Simulation summary

optB86b-vdW gives La2IrGaSb [P4/mmm] (remark: doubtful: it includes the strain energy of another functional's geometry) a formation energy of -0.79 eV per atom.